| Compound | Case | Method | Remark | Result |
|---|---|---|---|---|
| AlN(0001) with 0.75 ML NH<sub>2</sub> + 0.25 ML NH<sub>3</sub> on the surface Al atoms | dicarbonyl(cyclopentadienyl)(ethyl)ruthenium adsorbed, supercell area of 1.00 nm² | ωB97M-V//r2SCAN+rVV10 | not checked against measurements; the polar slab has an unscreened field | molecular adsorption energy (negative if bound) -0.71 eV |
| gaseous CF3CFI | - | ωB97M-V//ωB97X-D3(BJ) | not checked against measurements | EA_adiab 2.27 eV |